Formula, Space group, System, Theory, Result
MoSi2, I4/mmm, "randomly located oxygen interstitial defects (O_i), 3.2 for every 100 atomic sites of the perfect crystal", PBEsol, calculated density 6.26 g/cc; volume change relative to the perfect crystal with the same number of lattice sites (uncertainty at least 0.5 percentage points) 2.4 %
HfN, Fm-3m, "Hf lattice sites left vacant at random, 5.8 defects per 100 lattice sites, i.e. 12% of the Hf sublattice", PBEsol, calculated density 12.7 g/cc; volume change relative to the perfect crystal with the same number of lattice sites (uncertainty at least 0.5 percentage points) -1.0 %
w-AlN with Mg at 18.8% of the metal sites and charge-balancing vacancies at 6.25% of the N sites, -, "σ = 0, single SQS configuration, Al39Mg9N45", r²SCAN+rVV10, theoretical density 3.013 g/cc; effective polar phonon frequency for E ⊥ c 634 cm^-1; effective polar phonon frequency for E ∥ c 553 cm^-1
monoclinic P21/c Hf0.5Zr0.5O2 with 12.5% cation-site Sc doping and 3.12% of O sites vacant for charge compensation, -, "coherent with the (001) plane of the polar phase at -2% biaxial strain, in its own most stable orientation, one SQS supercell (Hf14Zr14Sc4O62)", r²SCAN+rVV10, theoretical density 7.655 g/cc; effective polar-mode frequency 369 cm^-1